One NO molecule in amorphous phase of TiSi2O6 (most favorable site in one cell, center to nearest glass atom 2.58 Å before insertion, shortest contact after insertion 2.45 Å for N–Ti, no thermal motion) was studied in r²SCAN+rVV10 (remark: a learned potential made the glass; the search can miss sites where the gas takes an electron or reacts), where its maximum guest harmonic frequency in the frozen-host approximation equals 1990 1/cm, its rigid-host harmonic frequency ω of guest mode 2 (in descending order of frequency) equals 230 1/cm, its 3rd highest harmonic frequency from the guest-only partial Hessian equals 220 1/cm, its rigid-host harmonic frequency ω of guest mode 4 (in descending order of frequency) equals 180 1/cm, its rigid-host harmonic frequency ω of guest mode 5 (in descending order of frequency) equals 140 1/cm and its rigid-host harmonic frequency ω of guest mode 6 (in descending order of frequency) equals 110 1/cm.